Simulation summary

Ca2LaInSi (space group I4mm) by rVV10 -> V/N 29.6 Å3/atom
ordered HfTe0.25Se0.75 (space group Cc), Cc order with 38% unlike pairs by r²SCAN -> enthalpy of formation -1.14 eV per atom